Calculated properties

formula	symmetry	case	theory	remark	formation energy [eV]
AlTi2BaO6	Cm, No. 8	neutral V_Ti (5-fold site), 30-site supercell, all Δμ = 0 relative to the elemental phases	PBEsol	-	4.60
Ga2CdSiO6	P-3m1, No. 164	neutral V_Cd, 40-site supercell, all Δμ = 0 relative to the elemental phases	LDA	doubtful: it includes the strain energy of another functional's geometry	4.32
Th2NAsO	P3m1, No. 156	neutral V_Th (next to 1 N and 3 O), 30-site supercell, all Δμ = 0 relative to the elemental phases	MS-B86bl	doubtful: it includes the strain energy of another functional's geometry	7.03
Cu2CaGe	P6_3/mmc, No. 194	neutral B_i, 32-site supercell, all Δμ = 0 relative to the elemental phases	r2SCAN	-	1.50